Formula & Space group & Functional & Mean atoms-in-molecules (AIM) charge on Hf [e] & Mean atoms-in-molecules (AIM) charge on Zr [e] & Mean atoms-in-molecules (AIM) charge on Ti [e] & Mean atoms-in-molecules (AIM) charge on Ni [e] & Mean atoms-in-molecules (AIM) charge on Pd [e] & Mean atoms-in-molecules (AIM) charge on As [e] \\
\hline
HfZrTiNiPd$_3$As$_4$ & Pm & DFT-r2SCAN & 1.68 & 1.72 & 1.45 & -0.16 & -0.44 & -0.84 \\